Computed values

Calculations on MgRuO4 in I41/amd with GGA-PBEsol yield a formation energy of -1.35 eV atom⁻¹.